First-principles data

crystal  symmetry  system  functional  energy relative to the P3m1 ordering with 43% unlike pairs [meV atom⁻¹]
Ta₂MoSi₂C₅  P3m1  P3m1 configuration, 21% heteroatomic pairs  PET-OMAD-S (machine-learned potential)  -27.16